DFT results

Task: estimate the DFT-PBEsol result for Ag1 Cu2 P1 Te4 in I-42m.
Answer: lowest ω$_{opt}$(Γ) (< 0 if imaginary) 30.99 cm-1

Task: estimate the DFT-PBEsol result for O2 Ti1 in P6$_3$/mmc (at 8 gigapascals) (remark: without LO-TO splitting).
Answer: highest-frequency Γ mode without LO–TO splitting 1116 cm-1
In experiments on O2 Ti1 (rutile, P42/mnm) at ambient pressure, the highest zone-centre phonon is 826 cm⁻¹ (single crystal, B2g mode).

Q: What does DFT (LDA) give for Al1 Co1 Cu1 in F-43m?
A: The calculated E$_g$ is 0.00 eV.

Task: estimate the DFT (LDA) result for Ag1 Br2 Cl2 Li1 Tl2 in Pmm2 (remark: doubtful: it includes the strain energy of another functional's geometry).
Answer: heat of formation -1.07 eV per atom

Task: estimate the DFT-PBEsol result for Pd4 Rh1 Sc5 in P4/mmm (under biaxial strain of -1% in the (100) plane) (remark: doubtful).
Answer: E$_{strain}$ 2.054 meV per atom

Task: estimate the DFT (r2SCAN) result for Cu1 In1 Ni8 Sn2 in P3m1.
Answer: density of states within about 0.4 eV of the Fermi energy 0.806 states/eV per atom

Q: What does HSE06+BSE give for Cd1 Li4 N2 in C2/m (under biaxial strain of +2.4% in the (0001) plane)?
A: The optical transition energy (median) is 4.213 eV.

Task: estimate the AM05 result for C1 Cd1 Ni2 Ru1 in P4/mmm.
Answer: heat of formation 0.02 eV per atom